DFT results

DFT-HSE06 predicts that Te substituting for Mg in MgCN2 (space group R-3m) (1 in 8) has a substitution energy of 7.26 eV.
r2SCAN+SOC gives zinc at the gallium position (site 1 of 4) in Ga$_2$AlNP$_2$ (space group Cm) (1 in 12) a substitution energy of 0.65 eV.
DFT-PBEsol predicts that cadmium at the tin position in intermetallic AgCu$_4$Sn (space group F$\bar{4}$3m) (1 in 4) has a substitution energy of 0.30 eV.
MACE-MPA-0 (machine-learned potential) gives silver at the gold position in Ni$_2$AuSe$_3$ (nickel gold selenide) (space group P$\bar{3}$m1) (1 in 6) a substitution energy of -0.12 eV.
r2SCAN+SOC predicts that gallium at the indium position in intermetallic Ag$_3$In (space group C2/m) (1 in 8) (remark: doubtful: it includes the strain energy of another functional's geometry) has a substitution energy of 0.32 eV.
DFT-r2SCAN predicts that bismuth at the silicon position (next to 6 Ti) in WTi$_5$C$_4$Si$_2$ (space group P3m1) (1 in 8) has a substitution energy of 1.35 eV.
DFT-r2SCAN predicts that Se substituting for C in hexagonal WC (space group P-6m2) (1 in 18) has a substitution energy of 3.48 eV.
DFT-r2SCAN predicts that silver at the indium position in intermetallic Mg$_2$Pd$_9$In (space group P4/mmm) (1 in 4) has a substitution energy of 1.63 eV.